## CoPtCu6 (P-6m2)
r2SCAN+rVV10 results
magnetic moment per atom: 0.2 μB/atom

## C6H5PO3 (P21/m), at a pressure of 1 GPa
vdW-DF3-opt1 results
hole effective mass (harmonic mean over directions): 3.000 m₀

## MoRuCo (Amm2), ε_biax = +0.5% in the (001) plane
r2SCAN results
electronic DOS in a window of about ±0.2 eV centered on the Fermi energy: 0.949 states/eV per atom
energy relative to the unstrained structure: 1.083 meV per atom
half-trace of the in-plane stress tensor (compression negative): 2.603 GPa

## SnCN2 (P63/mmc)
r2SCAN results
V/N: 16 Å³ per atom

## Zn5In2Se8 (I-4m2)
r2SCAN0 results
calculated direct band gap: 2.861 eV

## Ti2Ag (I4/mmm), uniaxial [100] strain of +1.5%, laterally clamped
MN12-L results
electronic DOS in a window of about ±0.2 eV centered on the Fermi energy: 0.581 states/eV per atom
average vF: 3.721 10⁵ m/s

## Rb2K2ZnBi2 (R-3m)
optB88-vdW results
V/N: 46 Å³ per atom

## MnRu4Ge3 (I4/mmm)
vdW-DF-C09 results
calculated band gap Eg: 0.0 eV

## Ta2CSeTe (P3m1)
rev-vdW-DF2 results
formation enthalpy: -0.7 eV/atom

## C14H8Te2 (P21/c)
LDA results
calculated direct band gap: 1.877 eV

## Rb2TeSeS4 (P1), +1.2% axial strain in the [001] direction
PBEsol results
V/N: 31 Å³ per atom

## HfMnRhGe (F-43m)
LDA results
minimum optical phonon frequency ω_min at the Γ point (imaginary modes negative): 177.9 cm^-1

## Ti2RuNiBi2 (I-42d), (001) biaxial strain, ε∥ = +1.6%, ε⊥ = 0
BLYP results
calculated band gap Eg: 0.3 eV

## Pb5Bi2OSe (P4/mmm)
HSE03 results
calculated band gap Eg: 0.0 eV

## FePd3 (I4/mmm)
LDA results
V/N: 14 Å³ per atom

## Ba3Sr2CaO6 (C2)
r2SCAN results
V/N: 19 Å³ per atom